DFT results

m-hafnium(IV) oxide, hafnium interstitial, charge +3, spin 1/2, about C1 symmetry, nucleus: Hf with 7 O at 2.06 to 2.19 Å, 3.28 Å from the atom with the most spin
functional: PBEsol on HSE06 geometries
remark: hardly checked against measurements for such a metal; the orbital term is left out, and may be large; the isotropic part lacks core polarization
isotropic ¹⁷⁷Hf hyperfine coupling a: 7.53 MHz
axial ¹⁷⁷Hf hyperfine coupling b (A∥ = a + 2b): 0.21 MHz

HfZrO4 (Pc), vacancy of O next to a vacancy of Zr, polar orthorhombic phase, Hf and Zr in alternate (001) planes, charge -3, spin 1/2, on the O site with 1 Hf and 2 Zr at a mean 2.11 Å, about C1 symmetry, nucleus: Hf with 7 O at 2.04 to 2.25 Å, 6.07 Å from the atom with the most spin
functional: r2SCAN on HSE06 geometries
remark: the isotropic part lacks core polarization
isotropic ¹⁷⁷Hf hyperfine coupling a: 9.34 MHz
axial ¹⁷⁷Hf hyperfine coupling b (A∥ = a + 2b): 0.26 MHz